optB86b-vdW predicts that orthorhombic La2Ni4AsPN2 (Amm2, #38) (remark: doubtful: it includes the strain energy of another functional's geometry) has a ΔE_mix vs. Cmcm LaNi2AsN and Cmcm LaNi2PN of -0.423 meV/atom.